First-principles data

YSc3AlN5 [Cm] by DFT (PBEsol) (remark: doubtful: the gap is so narrow that the bands may be inverted) → CBM effective mass 0.25 mₑ
WMo₂(100) slab [Fmmm, No. 69], 6.3 Å thick film by EAM (force field) → surface energy σ 2.66 J/m2
VNbO4 [P-421m], (100) surface, 4.7 Å film by DFT (PBE) → net magnetization 0.33 μB/atom
AuSn, (101̄0)-oriented film, thickness ~8 Å, Ag replacing the outermost Sn atoms by revPBE → electronic DOS in a window of about ±0.2 eV centered on the Fermi energy 0.410 states/eV per atom
TaHf5CN5 [P3m1], neutral N vacancy (site 3 of 5), 36-atom cell by DFT (PBEsol) → electronic DOS in a window of about ±0.4 eV centered on the Fermi energy 0.291 states/eV per atom
Se₂S₇ [P1, No. 1] by DFT (LDA) (remark: doubtful: it includes the strain energy of another functional's geometry) → heat of formation -0.05 eV per atom
Cu₇Ni₅Al₄ [P4̄3m, No. 215] by DFT (LDA) (remark: doubtful: it includes the strain energy of another functional's geometry) → heat of formation -0.29 eV per atom
MnGaAlSe₄ [R3m, No. 160] by PBE+D3(BJ) → net magnetization 0.64 μB/atom